When interstitial H in amorphous InGaZnO4 (168-atom sample no. 1) is calculated with DD-PBE0 (remark: a learned potential made the glass; not checked against measurements), the charge transition level ε(+1/-1) below the CBM using the lowest-energy site of each charge state (-1 state restricted to the hydride) is -0.41 eV and the CTL (+1/-1) depth from the CBM, most stable site at each charge is -0.10 eV.